Calculated properties

1. amorphous Zr2Al2O7, reaction Al-O + NH3 → Al-NH2 + H-O of one molecule with one Al-O bond, at one 1.79 Å bond picked for a low product, with the attacked Al bonded to 4 O, and the leaving O to 2 Al and 1 Zr at angles of 112° and 135° to the bond: PBE0-D3(BJ) on r²SCAN+rVV10 geometries (remark: a learned potential made the glass) computed E$_g$ (Γ point, unreacted cell without the molecule) 6.10 eV, computed cell bandgap at the Γ point with the molecule adjacent, prior to reaction 6.04 eV